(101) surface of α-cristobalite SiO2 with 4.9 Q³ silanols/nm², band of the O-H stretch of hydrogen-bonded OH bonded to Si (the highest in wavenumber of 3 such; one mode per cell) at the reacting site after the step O-H* + Si(nPr)(OMe)3 → O-Si(OMe)3* + C3H8, 1.6 nm² cell by PBEsol (remark: the product may have lower forms) -> mean length of the stretching bonds 0.991 Å
hydroxylated monoclinic HfO2(001) slab carrying 7.6 bridging OH groups per square nanometer, band of the Mo-O stretch of O bonded to Mo (one mode per cell) at the reacting site after the step O-H* + MoO2Cl2 → O-MoO2Cl* + HCl, 1.1 nm² cell by r2SCAN+rVV10 (remark: the product may have lower forms) -> mean length of the stretching bonds 1.689 Å, Cartesian force constant between the bond's two atoms (along the bond) 47.0 eV/Å²
bare Mo(110), band of the C-H stretch of CH3 bonded to three Mo (one mode per cell) at the reacting site before the step Me* → CH2* + H* (earlier: Me is adsorbed alone), 1.1 nm² cell by r2SCAN+rVV10 -> mean length of the stretching bonds 1.110 Å, Cartesian force constant between the bond's two atoms (along the bond) 26.2 eV/Å²
otherwise H-terminated Si(001)-2×1, band of the Si-Si stretch of SiH3 bonded to Si (mixed with the motion of the slab's own bonds; one mode per cell) at the reacting site after the step SiH3CH3(g) → SiH3* + CH3* (at the two atoms of one dimer (bare Si and bare Si)), 2.4 nm² cell by PBEsol (remark: the product may have lower forms) -> mean length of the stretching bonds 2.337 Å
AlN(10-10) with 1 ML NH2 atop surface Al and 1 ML H atop surface N (one per site), band of the antisymmetric N-C stretch of CH3 bonded to N (mixed with the rock of CH3 bonded to N; the lower in wavenumber of 2 such; one mode per cell) at the reacting site after the step N-H* + Hf(NMe2)4 → N-Hf(NMe2)3* + HNMe2, 0.9 nm² cell by r2SCAN+rVV10 (remark: the product may have lower forms) -> mean length of the stretching bonds 1.454 Å
hydroxylated α-Al2O3(0001) (15.3 bridging OH/nm²), band of the C-C stretch of CH bonded to two C and Hf (mixed with the bend of CH bonded to two C and Hf; C-C stretch of CH3 bonded to C; the 4th highest in wavenumber of 4 such; one mode per cell) at the reacting site after the step O-H* + Hf(MeCp)2Me(OMe) → O-Hf(MeCp)2(OMe)* + CH4, 1.4 nm² cell by r2SCAN+rVV10 (remark: the product may have lower forms) -> mean length of the stretching bonds 1.413 Å, Cartesian force constant between the bond's two atoms (along the bond) 29.5 eV/Å², share of the named motion in the band 43 %
pristine Ru(0001) slab, band of the symmetric W-F stretch of F bonded to W (one mode per cell) at the reacting site after the step WF5* → WF4* + F* (earlier: WF6 dissociates at its bond to F), 1.0 nm² cell by PBEsol (remark: the product may have lower forms) -> mean length of the stretching bonds 1.846 Å
amorphous InGaZnO4 surface with 6.9 OH groups per nm², band of the Zn-O stretch of O bonded to two Ga and two Zn (mixed with the Zn-C stretch of CH2 bonded to C and Zn; one mode per cell) at the reacting site after the step O-H* + ZnEt2 → O-ZnEt* + C2H6, 1.2 nm² cell by r2SCAN+rVV10 (remark: one small patch, and a learned potential made the glass; the product may have lower forms) -> mean length of the stretching bonds 1.918 Å